RbSnCl3 (P21/m), (100) surface, 10.9 Å film; HSE06 hybrid DFT; surface energy: 0.09 J/m²
FePd2Au (P4/mmm), (110) surface, 3.9 Å film; BLYP (remark: doubtful: it includes the strain energy of another functional's geometry); surface energy: 1.04 J/m²
(10-10)-oriented TaIrRh surface (P63/mmc, no. 194), 7.6 Å thick layer; vdW-DF2 (remark: doubtful: it includes the strain energy of another functional's geometry); surface energy: 1.83 J/m²
(1 1 0)-oriented Ta2AuAl surface (P4mm, no. 99), 4.0 Å thick layer; WC (remark: doubtful: it includes the strain energy of another functional's geometry); surface energy: 2.18 J/m²
(1 1 0)-oriented ScPt2In surface (P4/mmm, no. 123), 7.3 Å thick layer; DFT (PBEsol); surface energy: 1.03 J/m²
(0 1 0)-oriented AuAg5Zn6 surface (Cmmm, no. 65), 13.1 Å thick layer; DFT (PBEsol); surface energy: 1.07 J/m²
(1 0 0)-oriented ScAgGa surface (Immm, no. 71), 4.5 Å thick layer; HSE06 hybrid DFT (remark: doubtful: it includes the strain energy of another functional's geometry); surface energy: 1.23 J/m²
(1 0 0)-oriented RbNa2TaSe4 surface (I-42m, no. 121), 7.5 Å thick layer; PET-MAD-S 1.6 (machine-learned potential); surface energy: 0.20 J/m²
Hg3S2Te (Cc), (010) surface, 13.0 Å film; r2SCAN meta-GGA; surface energy: 0.16 J/m²
(0 1 0)-oriented Y2Hf2N3 surface (C2/m, no. 12), 6.7 Å thick layer; PET-OMAD-S (machine-learned potential); surface energy: 1.86 J/m²
(1 0 0)-oriented Ba2O surface (P4/nmm, no. 129), 12.6 Å thick layer; MS-PBEl (remark: doubtful: it includes the strain energy of another functional's geometry); surface energy: 0.23 J/m²
IrAsTe (P21/c), (001) surface, 6.2 Å film; LAK (remark: doubtful: it includes the strain energy of another functional's geometry); surface energy: 0.85 J/m²
(11-20)-oriented La2IrAg surface (R-3m, no. 166), 8.4 Å thick layer; DFT (PBEsol); surface energy: 0.98 J/m²
Na2CrO4 (I-42m), (100) surface, 11.0 Å film; DFT (PBEsol); surface energy: 0.27 J/m²
(11-20)-oriented LaZnSi surface (P63/mmc, no. 194), 6.3 Å thick layer; HSE06 hybrid DFT (remark: doubtful: it includes the strain energy of another functional's geometry); surface energy: 1.33 J/m²
(1 1 0)-oriented Ti4AgAl5 surface (P4/mmm, no. 123), 4.0 Å thick layer; r²SCAN+D3(BJ); surface energy: 1.94 J/m²
(1 0 0)-oriented UBN surface (Cmcm, no. 63), 3.5 Å thick layer; r2SCAN meta-GGA; surface energy: 2.54 J/m²
(10-10)-oriented La6GaSb2 surface (P-62m, no. 189), 14.7 Å thick layer; HSE06 hybrid DFT (remark: doubtful: it includes the strain energy of another functional's geometry); surface energy: 0.74 J/m²
Ti5In (P-62m), (10-10) surface, 13.1 Å film; HSE06 hybrid DFT (remark: doubtful: it includes the strain energy of another functional's geometry); surface energy: 2.29 J/m²
(1 0 0)-oriented Ga5PAs4 surface (Imm2, no. 44), 7.9 Å thick layer; DFT (PBEsol); surface energy: 0.72 J/m²
Ca2SiO4 (C2/c), (001) surface, 11.9 Å film; HSE06 hybrid DFT; surface energy: 0.71 J/m²
(1 1 0)-oriented InNiBi surface (F-43m, no. 216), 11.2 Å thick layer; r2SCAN meta-GGA; surface energy: 0.60 J/m²
(1 1 0)-oriented Zr2PdAl surface (P4/mmm, no. 123), 10.6 Å thick layer; HSE06 hybrid DFT (remark: doubtful: it includes the strain energy of another functional's geometry); surface energy: 1.60 J/m²
(11-20)-oriented LaAu2ZnGa2 surface (P-3m1, no. 164), 6.6 Å thick layer; PET-MAD-S 1.6 (machine-learned potential); surface energy: 1.03 J/m²